Computed values

Compound; Case; Functional; Remark; ¹⁷O QCC (C_Q) [MHz]
amorphous InGaZnO4 (cooled at 3 K/ps); "O atom (bonded to 2 Ga and 1 Zn; 3.16 Å from the defect) at interstitial H (charge +1; as a hydroxyl; nearest metals Ga at 2.3 Å, Ga at 2.6 Å, In at 2.8 Å, In at 3.1 Å and In at 3.1 Å)"; HSE06 on r2SCAN geometries; "such values missed their lab check; a learned potential made the glass"; 4.55